Crystal & Symmetry & System & Theory & Remark & Result \\
\hline
InSbS3 & Pnma, #62 & substitutional fluorine impurity at the sulfur site (F_S), site 4c at 0.31 0.25 0.21, in the growth that favours it most & r2SCAN+rVV10 with HSE06 band edges & further charges may be stable & formation energy for EF in the middle of the band gap 0.45 eV \\
BaIn2O4 & P21/m, #11 & substitutional nitrogen impurity at the oxygen site (N_O), site 2e at 0.15 0.25 0.07 & DFT-HSE06 & further charges may be stable & E(0/3+) - E_VBM 1.29 eV; E_CBM - E(0/3+) 2.42 eV; acceptor ionization energy (-/0) 1.70 eV; E_CBM - E(-/0) 2.00 eV \\